First-principles data

crystal & space group & system & method & remark & result \\
\hline
a-InGaZnO (In:Ga:Zn = 10:1:1) & - & O atom (bonded to 3 In and 1 Zn; 3.16 Å from the defect) at an O vacancy (charge +2; the missing O was bonded to 2 In and 1 Zn; nearest metals In at 2.4 Å, Zn at 2.5 Å, In at 2.6 Å, In at 3.3 Å and In at 3.6 Å) & r2SCAN meta-GGA & not checked against measurements; a learned potential made the glass; the structure isn't a minimum in HSE06; includes a lasting rearrangement of the glass; without the cell's charged background, about 0.2 eV higher per unit of positive charge; with the core hole its sign may differ & initial-state O 1s binding-energy shift (relative to its element's mean in the defect-free film) 0.47 eV; initial-state O 1s binding-energy shift (relative to the same atom without the defect) 0.42 eV \\
theta-aluminium oxide & - & Hf on the Al site (HfAl), on the Al site with 6 O neighbours at a mean 1.93 Å, net spin 0 μB at charge +1 and 1 μB at charge 0 & r2SCAN meta-GGA & such energies were too low in their lab check & vertical photoionization energy (electron release from charge 0) 2.58 eV; vertical emission energy if radiative (hole capture at charge 0) 2.99 eV \\
an N vacancy near the interface of Al2SiO5 on GaN(0001) & - & 4.1 Å into the GaN from interface 1, the Ga face, (0001), of GaN against Al2SiO5, total charge +1, reaction: the N vacancy + H2 → 2 H on its cations & HISS & one path at one site in one model; the H2 is bound to the site; the climb out of an intermediate well exceeds this barrier; more than one step, with one saddle converged; not checked against measurements & forward barrier 0.04 eV \\
Rh(cyclo[C(CH$_2$)CHCHCHCH])(chd)* on Rh(100) & - & chd: 1,3-cyclohexadiene & RPBE//rev-vdW-DF2 & the same calculation in rev-vdW-DF2 missed its lab check; an adsorbate's ring lies on the surface, and has nearly left its metal; some starts fell apart, so it may be short-lived & formation energy (against Rh(s), CH4(g) and H2(g)) 13.27 eV \\
w-aluminium nitride & - & Ag on the Al site (AgAl), charge 0, spin 1, about C1 symmetry, nucleus: Ag with 4 N at 2.12 to 2.17 Å, part of the defect, 2.17 Å from the atom with the most spin & PBEsol on HSE06 geometries & transition-metal guests' couplings missed their lab check; the orbital term is left out, and may be large & axial ¹⁰⁷Ag hyperfine coupling b (A∥ = a + 2b) 5.74 MHz \\
a-SiC:H with 42 at.% H (modeled as Si$_{40}$C$_{44}$H$_{60}$) & - & reaction Si-C + CH3OH → Si-OCH3 + H-C of one molecule with one Si-C bond, at one 1.89 Å bond picked as typical, with the attacked Si bonded to 4 C, and the leaving C to 2 H and 2 Si at angles of 105°, 107° and 115° to the bond & r2SCAN+rVV10 & this method missed its lab check on reaction energies; the glass is a bond-switching model; other bonds change too & free energy of reaction (each gas at 1 bar, 25 °C) 2.01 eV; free energy of reaction (each gas at 1 bar, 400 °C) 2.74 eV; free energy of reaction (each gas at 1 bar, 900 °C) 3.68 eV \\
ferroelectric orthorhombic hafnium dioxide & - & C–C defect pair (CO–CO), charge -1, spin 1/2, on the O site with 4 Hf at a mean 2.18 Å and the O site with 4 Hf at a mean 2.18 Å, about C1 symmetry, nucleus: Hf with 5 O at 2.07 to 2.22 Å and 2 C at 2.14 to 2.18 Å, 2.18 Å from the atom with the most spin & DD-PBE0 on HSE06 geometries & the electron may be partly the host's own & net spin on the atom (in its Voronoi cell) -0.008 electrons \\
ruthenium monoaluminide (RuAl) & Pm$\bar{3}$m & Si_Al + O_i defect complex, CsCl type structure, 108-site supercell & r2SCAN meta-GGA & - & Si-O distance (in the most stable configuration found) 4.46 Å \\
bare monoclinic ZrO2(-111) & - & surface Zr atom (bonded to 7 O, and to F of the adsorbate; 1.4 Å below the adsorbate-free surface's top heavy atom) beside reacted CF2 (split into CF (on O and Zr) and F (on Zr)), coverage 0.75 per nm² & r2SCAN ΔSCF on r2SCAN+rVV10 geometries & its lab check passed, but had no case like this; its calibration, in a metal, may not carry over; other products may be lower; less sure for a transition metal in a compound & core-level Zr 3d5/2 binding energy (from the vacuum level of the adsorbate-free surface, calibrated to one measured line) 186.51 eV \\
a shorted capacitor of polar (Pca21) Hf0.5Zr0.5O2 (111) between Rh(111) electrodes & - & 6 cation planes thick, ordered alloy, fcc Rh strained to fit the film, abrupt single-domain model, polarization counted from cubic fluorite, with 1/2 O removed and 1/2 N added for each outermost cation at its top interface, polarized away from the top interface & RPBE on r2SCAN+rVV10 geometries & not checked against measurements & out-of-plane electric field in the film (negative if it opposes the polarization) 2.0 MV/cm \\
IrO$_2$/Ir(100) adsorption system & - & - & detailed balance with unit sticking on RPBE//rev-vdW-DF2 & the same calculation in rev-vdW-DF2 missed its lab check on binding energies & log10 of the desorption rate constant in s⁻¹ (200 °C) -21.2; log10 of the desorption rate constant in s⁻¹ (300 °C) -14.4; log10 of the desorption rate constant in s⁻¹ (400 °C) -9.6 \\
single adatom of W on Al(111) with one quarter of its top-layer sites taken by Ag & - & - & r2SCAN+rVV10 & not checked against measurements; a lower site may have been missed; the adatom is metastable, as it's lower once it enters or rearranges the surface; functionals disagree on its spin; the added element's arrangement is assumed & hopping diffusion barrier in the easiest direction 0.413 eV; barrier for exchange with a surface atom 0.429 eV \\
aqueous cleavage of the Si-Si bond of Si(NH2)3-SiH3 (a cluster model of silicon-rich nitride) by F⁻ & - & 3 further explicit waters, etchant at 1 mol/L, associative path & r2SCAN-D4/SMD//B3LYP-D4 & this method missed its lab check; the change with temperature is unreliable & log10 of the Eyring rate per bond in s⁻¹ (80 °C, 1 mol/L of etchant) 3.1 \\
amorphous Ga-Zn-O with Ga:Zn = 1:1 & - & O atom (neighbours Ga at 1.83 Å (which has 4 O), Ga at 1.90 Å (4 O), Ga at 2.12 Å (4 O); 2.57 Å from the defect) at interstitial H (charge -1; as H on metal; nearest metals Ga at 1.5 Å, Zn at 2.1 Å, Ga at 2.7 Å, Zn at 2.9 Å and Ga at 3.1 Å) & LAK ΔSCF on r2SCAN geometries & not checked against measurements; a learned potential made the glass; usually not the lowest form at this charge; includes a lasting rearrangement of the glass; without the cell's charged background, about 0.2 eV higher per unit of positive charge & core-level O 1s binding-energy shift (relative to its element's mean in the defect-free film) 0.26 eV \\
near-interface C_O plus H in an a-SiO$_2$/a-InGaZnO$_4$ stack & - & 2.5 Å into the amorphous InGaZnO4 from interface 2 & r2SCAN meta-GGA & one site in one model; includes a wider rearrangement of the stack; its depth differs with its charge; not checked against measurements & binding energy (positive if bound) relative to a free H atom (charge +1 before and after) 3.90 eV; binding energy (positive if bound) relative to a free H atom (charge 0 before and after) 3.27 eV; binding energy (positive if bound) relative to a free H atom (charge -1 before and after) 4.20 eV \\
amorphous InGaZnO$_4$ with 6.9 × 10¹⁴ OH groups/cm² & - & reaction O-H* + SiMe3(NHSiMe3) → O-SiMe3* + SiMe3(NH2) (first ligand exchange), 1.16 nm² cell & r2SCAN+rVV10 & this method missed its lab check on barriers; one patch of a glass that a learned potential made & activation barrier (from the adsorbed state) 1.13 eV; transition-state energy (relative to the separated reactants) -0.23 eV; reverse barrier (from the adsorbed products) 1.79 eV; overall barrier (largest rise from any state to a later one, desorption included) 1.27 eV \\
gas-phase reaction in which H$_2$S adds oxidatively to the acetylacetonato complex Ir(acac)(CO) to produce IrH(acac)(SH)(CO) & - & acac: acetylacetonate & ωB97M-V//ωB97X-D3(BJ) & this method missed its lab check on transition metals' reaction enthalpies & reaction enthalpy at 298 K -200.1 kJ/mol; Gibbs energy of reaction at 100 °C and 1 bar -142.4 kJ/mol; Gibbs energy of reaction at 200 °C and 1 bar -126.9 kJ/mol; Gibbs energy of reaction at 300 °C and 1 bar -111.5 kJ/mol; Gibbs energy of reaction at 400 °C and 1 bar -96.2 kJ/mol \\
scandium and vanadium co-doped ZrO$_2$, monoclinic P21/c polymorph, 6.25% and 6.25% of cation sites respectively & - & stress-free, one quasi-random Zr28Sc2V2O64 cell & HSE06 on r2SCAN+rVV10 geometries & not checked against measurements & highest filled level relative to the polar Pca21 phase's (aligned at the anions) 0.05 eV; lowest empty level relative to the polar Pca21 phase's (aligned at the anions) -0.01 eV \\
the gas-phase ion-pair formation e⁻ + Mn(EtCp)(OH) → Mn(OH)⁺ + EtCp⁻ + e⁻ & - & - & PBE0-D3(BJ)//ωB97X-D3(BJ) & not checked against measurements & thermochemical threshold energy at 0 K 8.97 eV \\
SiH$_3$Cl* → SiH$_2$Cl* + H* on the Si-terminated TaSi$_2$(10$\bar{1}$2) surface with 7.9 CH$_3$O/nm² preadsorbed & - & 1.53 nm² cell & optB88-vdW//rev-vdW-DF2 & the same calculation in rev-vdW-DF2 missed its lab check on clean surfaces' barriers; the surface itself rearranges; an adsorbed state may be short-lived; it may split as it lands; the layer has a lower arrangement that the search missed; the saddle has no imaginary mode on a rigid slab; the search may have missed a lower arrangement of the layer; may include a further rebuilding of the surface; the saddle is mainly another motion than the bond's breaking & activation barrier from the adsorbed reactant 0.22 eV \\
rutile titania & - & Cr on the Ti site (CrTi), charge +1, spin 1/2, about C1 symmetry, nucleus: Cr with 6 O at 1.62 to 2.25 Å, part of the defect and with the most spin & DD-PBE0 on HSE06 geometries & transition-metal guests' couplings missed their lab check; the orbital term is left out, and may be large & isotropic ⁵³Cr hyperfine coupling a 26.5 MHz; axial ⁵³Cr hyperfine coupling b (A∥ = a + 2b) 26.9 MHz \\
gaseous Mo(PF3)4 & - & name: tetrakis(trifluorophosphine)molybdenum & binary-encounter-Bethe (BEB) theory on G0W0 levels//ωB97X-D3(BJ) & not checked against measurements & total electron-impact ionization cross section at 10 eV 0.476 Å²; total electron-impact ionization cross section at 12 eV 1.34 Å²; total electron-impact ionization cross section at 15 eV 2.85 Å²; total electron-impact ionization cross section at 20 eV 6.84 Å²; total electron-impact ionization cross section at 30 eV 15.6 Å²; total electron-impact ionization cross section at 50 eV 24.7 Å² \\
SiH$_3$CH$_3$ on Ni/Si-terminated NiSi(111) + 1.3 iPr-amd/nm² precoverage & - & 1.54 nm² cell, iPr-amd: N,N'-diisopropylacetamidinate & r2SCAN+rVV10//rev-vdW-DF2 & the same calculation in rev-vdW-DF2 missed its lab check on clean surfaces; an adsorbed state may be short-lived & adsorption energy (negative if bound) -0.44 eV \\
adsorbate-free Cu (111) facet & - & C atom (bonded to H, 2 C and Zr; one of 5 alike) of intact adsorbed ZrCp(NMe2)3, coverage 0.67 per nm² & PBEsol ΔSCF on r2SCAN+rVV10 geometries & not checked against measurements; a charge-transfer final state, so the main line may lie higher & core-level C 1s binding-energy shift (relative to C bonded to H, 2 C and Zr in gaseous ZrCp(NMe2)3, after adding the adsorbate-free surface's work function) 0.27 eV \\